Ca-Ge co-doped wurtzite GaN with 25% Ca and 25% Ge on the cation sites, unstressed, one Ga₂₄Ca₁₂Ge₁₂N₄₈ SQS, uniform polarity inversion across the flat-layer hexagonal state by HSE06 on r2SCAN+rVV10 geometries (remark: not checked against measurements) -> energy barrier to polarisation reversal, ΔEb 353.3 meV per formula unit
Sr-Zr co-doped wurtzite GaN with 4.17% Sr and 4.17% Zr on the cation sites, unstressed, one Ga₄₄Sr₂Zr₂N₄₈ SQS, uniform polarity inversion across the flat-layer hexagonal state by GGA-PBEsol (remark: not checked against measurements) -> energy barrier to polarisation reversal, ΔEb 403.0 meV per formula unit, energy difference between the reversed and initial states at fixed dopant positions 6.3 meV per formula unit, spontaneous polarization Ps (half the switched charge along c) 128.3 μC cm⁻²
Pca2₁ Hf₀.₅Zr₀.₅O₂ with 6.25% Sn on the cation sites, Hf₁₅Zr₁₅Sn₂O₆₄ SQS (one configuration), (111) film strained biaxially by -2%, collective polarization reversal with role reversal of polar and spacer layers by LDA (remark: not checked against measurements) -> energy barrier to polarisation reversal, ΔEb 45.2 meV per formula unit, energy difference between the reversed and initial states at fixed dopant positions -0.3 meV per formula unit, spontaneous polarization Ps (half the switched charge along c) 59.5 μC cm⁻²
Mg-Hf co-doped wurtzite GaN with 8.33% Mg and 8.33% Hf on the cation sites, (0001) thin film, in-plane biaxial strain -2%, one Ga₄₀Mg₄Hf₄N₄₈ quasirandom supercell, homogeneous ferroelectric switching along the path through the planar h-BN-like configuration by GGA-PBEsol (remark: not checked against measurements) -> energy barrier to polarisation reversal, ΔEb 523.8 meV per formula unit, energy difference between the reversed and initial states at fixed dopant positions 3.9 meV per formula unit, spontaneous polarization Ps (half the switched charge along c) 135.5 μC cm⁻²
orthorhombic Pca2₁ Hf₀.₅Zr₀.₅O₂, Hf₁₆Zr₁₆O₆₄ SQS (one configuration), (101) film strained biaxially by -2%, collective polarization reversal with role reversal of polar and spacer layers by LDA (remark: not checked against measurements) -> energy barrier to polarisation reversal, ΔEb 54.9 meV per formula unit, spontaneous polarization Ps (half the switched charge along c) 60.9 μC cm⁻²
wurtzite AlN with Zr on 6.25% of the cation sites and compensating vacancies on 2.08% of the cation sites, (0001) film at 0% biaxial strain, one quasi-random Al44Zr3N48 cell, uniform polarization reversal through the layered hexagonal structure by r2SCAN+rVV10 (remark: not checked against measurements) -> energy barrier to polarisation reversal, ΔEb 329.8 meV per formula unit, energy difference between the reversed and initial states at fixed dopant positions 0.1 meV per formula unit, spontaneous polarization Ps (half the switched charge along c) 125.7 μC cm⁻²
polar orthorhombic (Pca21) HfO2 with Ca on 3.12% of the cation sites and Nb on 6.25% of the cation sites, stress-free, one quasi-random Hf29Nb2CaO64 cell, uniform polarization reversal through the tetragonal structure by HSE06 on r2SCAN+rVV10 geometries (remark: not checked against measurements) -> energy barrier to polarisation reversal, ΔEb 63.4 meV per formula unit
wurtzite GaN doped with 33.3% Gd on the cation sites, (0001) thin film, in-plane biaxial strain +3%, one Ga₃₂Gd₁₆N₄₈ quasirandom supercell, homogeneous ferroelectric switching along the path through the planar h-BN-like configuration by HSE06 on r2SCAN+rVV10 geometries (remark: not checked against measurements) -> energy barrier to polarisation reversal, ΔEb 257.3 meV per formula unit